First-principles data

rev-vdW-DF2 run on amorphous SiO2 with 4.1 OH per nm², band of the O-H stretch of hydrogen-bonded OH bonded to Si (one mode per cell) at the reacting site after the step O-H* + O-HfI3* → (O)2HfI2* + HI (earlier: HfI4 binds at O-H and loses I as HI), 1.5 nm² cell (remark: such values missed their lab check in r2SCAN+rVV10; one small patch, and a learned potential made the glass; the product may have lower forms) finished: harm. freq. = 3401 1/cm